DFT results

Crystal, Case, Theory, Remark, "Electron capture barrier Eb (classical, CCD, initial charge state q = -2) [eV]", "Nonradiative electron capture barrier in the Marcus approximation, charge state -2 before capture [eV]"
baddeleyite-type HfO2, "fluorine interstitial adjacent to a calcium-on-hafnium substitution, net spin moment: 1 μB for charge -2, 0 μB for charge -3, metastable defect configuration for charge -3", HISS, "one charge is never the lowest (negative U); such barriers missed their lab check, and real ones can be far lower", 0.38, 0.52